Computed values

[r2SCAN+rVV10] Cs4PtP2S8 (space group P-1): bandgap pressure coefficient αP = 22.6 meV/GPa, calculated band gap volume deformation potential = -0.33 eV, calculated logarithmic volume derivative of the minimum direct bandgap = -0.72 eV, bulk modulus −V(∂P/∂V) = 14.6 GPa
[DFT-r2SCAN] La2RuRh4B4 (space group Fmmm, #69): incompressibility = 191 GPa
[r2SCAN+rVV10 shifted to the HSE06 gap] C14H10N2NiO4S4 (space group P-1, #2): n(0) = 2.08, high-frequency relative permittivity = 4.34, refractive index n (λ = 589 nm) = 2.34, zero-frequency electronic birefringence Δn(0) = 0.809, 589 nm birefringence = 1.229, threshold energy for direct absorption of 1 per micrometer = 1.92 eV
[DFT-r2SCAN] Sr3Au4Sn2 (space group C2/m, #12): Sn-site Vzz = 16.1 ×10²¹ V/m², EFG asymmetry parameter η at the Sn site = 0.49